Simulation summary

DD-RSH-CAM predicts that a Ca-on-C substitution (Ca(C)) in 3C-carborundum (remark: this charge state isn't settled) has a distance from the Ca atom to its nearest neighbour, Si (charge +4) of 2.42 Å, a displacement of the Ca atom from the lattice site (charge +4) of 0.93 Å, a distance from the Ca atom to its nearest neighbour, Si (charge +3) of 2.43 Å, a displacement of the Ca atom from the lattice site (charge +3) of 0.98 Å, a distance from the Ca atom to its nearest neighbour, Si (charge +2) of 2.44 Å and a displacement of the Ca atom from the lattice site (charge +2) of 1.00 Å.
r2SCAN predicts that a Ca-on-Ge substitution (Ca(Ge)) in ordered Ge0.25Si0.75 (P-4m2) (an ordered alloy) (remark: this charge state isn't settled) has a distance from the Ca atom to its nearest neighbour, Si (charge +1) of 2.84 Å, a displacement of the Ca atom from the lattice site (charge +1) of 1.05 Å, a distance from the Ca atom to its nearest neighbour, Si (charge -1) of 2.84 Å, a displacement of the Ca atom from the lattice site (charge -1) of 1.01 Å, a distance from the Ca atom to its nearest neighbour, Si (charge -2) of 2.83 Å and a displacement of the Ca atom from the lattice site (charge -2) of 1.02 Å.